Calculated properties

crystal  space group  system  method  CO adsorption energy (HSE06) [eV]
sodium indium aluminum telluride (Na2InAlTe4)  I-4, #82  (100) slab  the study of adsorption in HSE06 (starting from r2SCAN's structures)  -0.15
parkerite-type Rh3Bi2S2  -  (010) slab  the study of adsorption in HSE06 (starting from r2SCAN's structures)  -2.08
Ba3ZnON2  P4/mmm, #123  (110) slab  the study of adsorption in HSE06 (starting from r2SCAN+rVV10's structures)  -2.29
AgCuZnSnTe4  I-4  (100) surface  the study of adsorption in HSE06 (starting from r2SCAN's structures)  -0.31
ZnBeTe2  P-4m2  (112) surface  the study of adsorption in HSE06 (starting from r2SCAN+rVV10's structures)  -0.68
Ag2CdGeTe2Se2  C2  (20-1) surface, slab: large  the study of adsorption in HSE06 (starting from r2SCAN+rVV10's structures)  -0.28
Hf-Pt-Ag compound HfPt2Ag  Pmmn, #59  (001) slab  the study of adsorption in HSE06 (starting from r2SCAN's structures)  -0.904
chalcopyrite lithium indium diselenide  -  (110) slab  the study of adsorption in HSE06 (starting from r2SCAN+rVV10's structures)  -0.26
TlSe-type thallium indium ditelluride  -  (110) slab  the study of adsorption in HSE06 (starting from r2SCAN+rVV10's structures)  -0.03
gadolinium aluminum oxide (Gd3AlO)  Pm-3m, #221  (111) slab, slab: large  the study of adsorption in HSE06 (starting from r2SCAN's structures)  -2.54
YInTe3  Cmc21  (010) surface, slab: large  the study of adsorption in HSE06 (starting from r2SCAN+rVV10's structures)  0.01
Mg3Si2Se6  P-31c  (0001) surface, slab: large  the study of adsorption in HSE06 (starting from r2SCAN+rVV10's structures)  -0.51
CuPtSbS2  Pnma, #62  (001) slab, slab: large  the study of adsorption in HSE06 (starting from r2SCAN+rVV10's structures)  -0.65
scandium hafnium nitride (ScHf6N8)  Fm-3m, #225  (100) slab  the study of adsorption in HSE06 (starting from r2SCAN's structures)  -1.462
AgHg2BS4  Pmn2_1, #31  (010) slab  the study of adsorption in HSE06 (starting from r2SCAN's structures)  -0.08
HgGeS  P2_1/m, #11  (102) slab  the study of adsorption in HSE06 (starting from r2SCAN's structures)  0.00
Ag2InGaO4  P-3m1  (10-10) surface  the study of adsorption in HSE06 (starting from r2SCAN's structures)  -0.31
cubic perovskite cesium cadmium bromide  -  (211) slab  the study of adsorption in HSE06 (starting from r2SCAN+rVV10's structures)  -0.08
Al2Te2Se  Imm2  (110) surface  the study of adsorption in HSE06 (starting from r2SCAN+rVV10's structures)  -0.52
silver tantalum telluride (AgTa2Te4)  Pm, #6  (001) slab, slab: large  the study of adsorption in HSE06 (starting from r2SCAN+rVV10's structures)  -0.46
Ag2MgGeS4  Pc, #7  (010) slab, slab: large  the study of adsorption in HSE06 (starting from r2SCAN+rVV10's structures)  -0.38
CaFe2O4-type strontium indate  -  (001) slab  the study of adsorption in HSE06 (starting from r2SCAN's structures)  -0.31
Sr2Bi2Se5  P-3m1  (0001) surface  the study of adsorption in HSE06 (starting from r2SCAN+rVV10's structures)  -0.01
V-Mo compound VMo  Cmmm, #65  (111) slab  the study of adsorption in HSE06 (starting from r2SCAN's structures)  -2.375
AgReO4  I41/a  (213) surface  the study of adsorption in HSE06 (starting from r2SCAN's structures)  -0.45
delafossite LuAgO2  R-3m  (01-12) surface  the study of adsorption in HSE06 (starting from r2SCAN's structures)  -0.26
bismuth oxyselenide (Bi2O2Se)  I4/mmm, #139  (001) slab  the study of adsorption in HSE06 (starting from r2SCAN+rVV10's structures)  -0.10
hafnium carbide (Hf4C3)  R-3m, #166  (0001) slab  the study of adsorption in HSE06 (starting from r2SCAN's structures)  -3.112
HfGeTe3  Pnma, #62  (001) slab  the study of adsorption in HSE06 (starting from r2SCAN+rVV10's structures)  0.03
rubidium platinum carbide (Rb2PtC2)  P-3m1, #164  (10-10) slab  the study of adsorption in HSE06 (starting from r2SCAN+rVV10's structures)  -0.58
K4GeSe4  P2_1, #4  (100) slab, slab: large  the study of adsorption in HSE06 (starting from r2SCAN+rVV10's structures)  -0.16
Zn2AsI  I-42d, #122  (110) slab  the study of adsorption in HSE06 (starting from r2SCAN's structures)  -0.17